* Ga₃AlAu₄Zr₄ (P4̄3m): r2SCAN meta-GGA (remark: doubtful: the k-mesh, or the interpolation on it, may be too coarse) onset of strong absorption (10 per μm) 1.125 eV
* Ni₇Sb (Fm3̄m): PET-OMat-S (machine-learned potential) lowest optical phonon at the zone centre (negative if imaginary) 98.22 cm⁻¹